Calculated properties

compound  symmetry  functional  calculated band gap [eV]
AlSiTe  R-3m  DD-PBE0  1.49